Simulation summary

At the RPBE level, magnesium at the Σ7 (321)[-111] symmetric tilt grain boundary in fcc rhodium (areal solute density 1/0.81 nm⁻²) (remark: the same calculation in r2SCAN missed its lab check) shows a ΔE_seg for the most stable segregation site, bulk Rh substitutional reference (negative = attractive) of -0.19 eV.
At the r2SCAN level, Ge at the coincidence interface of Rh(111) with β-Si3N4(0001) (substituting on the most open Rh site, one solute atom per 1.56 nm², matched at 25:3 surface cells, rotated by 30°, Si3N4 strained by 2% and 2%) (remark: not checked against measurements; an idealized interface, with no sites tried inside the Si3N4) shows an energy of the segregated solute minus that of the solute on a substitutional site in bulk Rh of -0.51 eV.